First-principles data

CrFe3B2 (space group Fmm2) was studied in r2SCAN, where its Cr atomic magnetic moment μ(Cr) equals 0.55 Bohr magnetons and its B atomic magnetic moment μ(B) equals -0.13 Bohr magnetons.

YbPd5Ga2 (space group I4/mmm) was studied in r2SCAN, where its mean atoms-in-molecules (AIM) charge on Yb equals 1.51 e, its mean atoms-in-molecules (AIM) charge on Pd equals -0.56 e and its mean atoms-in-molecules (AIM) charge on Ga equals 0.64 e.

Sc8C4O (space group R-3m) was studied in r2SCAN, where its avg. Bader vol. (Sc) equals 12.3 Å^3, its avg. Bader vol. (C) equals 17.9 Å^3 and its avg. Bader vol. (O) equals 14.6 Å^3.

Within r2SCAN, Sc3Zn3N (space group Fd-3m) is found to have a CIE 1976 lightness of 74, a colour parameter a* of 5, a b* (CIELAB color) of 7 and a CIE 1976 a,b chroma of 9.